{"compound": "the reaction Al(Me-amd)(CH3)2* → Al(Me-amd)(CH3)* + CH3* on Al/Ir-terminated IrAl(110)", "system": "Me-amd: N,N'-dimethylacetamidinate", "method": "RPBE//rev-vdW-DF2", "remark": "the barrier may be too low, as DFT didn't follow the whole path", "energy barrier for the surface reaction from the adsorbed initial state [eV]": 0.82, "ETS − E(gas-phase reactant) [eV]": 0.66}
{"compound": "the reaction Al(CH3)ClI* → Al(CH3)I* + Cl* on Al-terminated γ-TiAl(110)", "method": "rev-vdW-DF2", "remark": "this method missed its lab check", "energy barrier for the surface reaction from the adsorbed initial state [eV]": 0.20, "ETS − E(gas-phase reactant) [eV]": -1.62}